Calculated properties

Crystal & Space group & Method & Result \\
\hline
Au2 Rb5 Te1 & I4/mcm & r2SCAN meta-GGA & Vzz(Te) 2.85 ×10²¹ V/m²; asymmetry parameter η of the Te EFG tensor 0.00 \\
B1 Ga2 Ir2 Sr2 & C2/m & r2SCAN meta-GGA & Vzz(Sr) -2.74 ×10²¹ V/m²; asymmetry parameter η of the Sr EFG tensor 0.03; absolute value of the nuclear quadrupole coupling constant of strontium 20.2 MHz; highest-frequency Sr NQR line 3.36 MHz; Vzz(Ga) 8.96 ×10²¹ V/m²; asymmetry parameter η of the Ga EFG tensor 0.86 \\
Am1 Br6 Cs2 Na1 & Fm-3m & r2SCAN+rVV10 & Vzz(Cs) -0.27 ×10²¹ V/m²; asymmetry parameter η of the Cs EFG tensor 0.00; absolute value of the nuclear quadrupole coupling constant of cesium 0.022 MHz; highest-frequency Cs NQR line 0.005 MHz; Vzz(Na) -0.012 ×10²¹ V/m²; asymmetry parameter η of the Na EFG tensor 0.00 \\
As1 P1 Pt1 & P2_13 & r2SCAN meta-GGA & Vzz(As) 6.75 ×10²¹ V/m²; asymmetry parameter η of the As EFG tensor 0.00; absolute value of the nuclear quadrupole coupling constant of arsenic 50.8 MHz; highest-frequency As NQR line 25.4 MHz; Vzz(P) 2.92 ×10²¹ V/m²; asymmetry parameter η of the P EFG tensor 0.00 \\
Ag4 In1 Sr1 & F-43m & r2SCAN meta-GGA & Vzz(Sr) 0.00 ×10²¹ V/m²; Vzz(Ag) -8.32 ×10²¹ V/m²; asymmetry parameter η of the Ag EFG tensor 0.00; Vzz(In) 0.00 ×10²¹ V/m² \\
Ac1 S6 U1 Zr1 & P-31c & r2SCAN+rVV10 & Vzz(S) 1.48 ×10²¹ V/m²; asymmetry parameter η of the S EFG tensor 0.52; absolute value of the nuclear quadrupole coupling constant of sulfur 2.49 MHz; highest-frequency S NQR line 1.30 MHz \\
IrCu6Zn10 & P-31m & r2SCAN meta-GGA & Vzz(Cu) -3.31 ×10²¹ V/m²; asymmetry parameter η of the Cu EFG tensor 0.36; absolute value of the nuclear quadrupole coupling constant of copper 17.6 MHz; highest-frequency Cu NQR line 9.00 MHz \\
sodium manganese trichloride (NaMnCl3) & R-3 & r2SCAN+U & Vzz(Na) 0.029 ×10²¹ V/m²; asymmetry parameter η of the Na EFG tensor 0.00; absolute value of the nuclear quadrupole coupling constant of sodium 0.074 MHz; highest-frequency Na NQR line 0.037 MHz; Vzz(Mn) 0.28 ×10²¹ V/m²; asymmetry parameter η of the Mn EFG tensor 0.00 \\